{"formula": "ordered TiSn0.5Si0.5O4", "sg": "Pmmm", "case": "at 8 GPa", "xc": "PBEsol", "conduction-band effective mass [m_0]": 0.83}